First-principles data

With HISS, we obtain for a (110) film of NbPd2Zr3 (thickness ≈ 10 Å, indexed as {110} in the underlying cubic cell, Ni substituted for the outermost Pd) a density of states within about 0.2 eV of the Fermi level of 0.842 states/eV per atom. With DFT-r2SCAN, we obtain for the (11-20) surface of NiCuSb2 (P-3m1) (8.1 Å film) a density of states within about 0.2 eV of the Fermi level of 0.397 states/eV per atom.